{"formula": "bare, unpassivated (100) TiN", "case": "N atom (in C9H24HfN3; bonded to 2 C and Hf) of the adsorbed product of the step Hf(NEtMe)4 → Hf(NEtMe)3* + NEtMe*, surface concentration Γ = 0.86 nm⁻²", "xc": "RPBE ΔSCF on r2SCAN+rVV10 geometries", "remark": "its lab check passed, but had no case like this; the product may have lower forms; the hole is probably overscreened in this small cell", "core-level N 1s binding energy (from the Fermi level, calibrated to one measured line) [eV]": 399.04, "core-level N 1s binding-energy shift (relative to the substrate's own line) [eV]": 1.82}
{"formula": "bare RuAl(110)", "case": "N atom (in C2H5N; bonded to 2 C, and to Al and Ru of the surface) of reacted Ta(NMe2)5 (split into C8H24N4Ta (on Al and Ru), C2H5N (on Al and Ru) and H (on Ru)), coverage 1.00 per nm²", "xc": "PBEsol ΔSCF on r2SCAN+rVV10 geometries", "remark": "its lab check passed, but had no case like this; other products may be lower", "core-level N 1s binding energy (from the Fermi level, calibrated to one measured line) [eV]": 399.03}
{"formula": "4H-SiC(0001) with a monolayer of OH (one on each top Si site)", "case": "N atom (in C6H18HfN3; bonded to 2 C and Hf; accepting an H bond from O; one of 3 alike) of the adsorbed product of the step O-H* + Hf(NMe2)4 → O-Hf(NMe2)3* + HNMe2, surface concentration Γ = 1.02 nm⁻²", "xc": "HSE06 ΔSCF on r2SCAN+rVV10 geometries", "remark": "its lab check passed, but had no case like this; an idealized termination; the product may have lower forms", "core-level N 1s binding energy (from the vacuum level of the adsorbate-free surface, calibrated to one measured line) [eV]": 402.33}
{"formula": "bare α-Al2O3(0001)", "case": "N atom (bonded to 2 C and Zr, and to Al of the surface; one of 2 alike) of intact adsorbed ZrCp(NMe2)3, coverage 0.73 per nm²", "xc": "HSE06 ΔSCF on r2SCAN+rVV10 geometries", "remark": "its lab check passed, but had no case like this; partly dissociated, with a bond stretched by over 18%; at best metastable, as a reacted form is lower", "core-level N 1s binding energy (from the vacuum level of the adsorbate-free surface, calibrated to one measured line) [eV]": 403.35}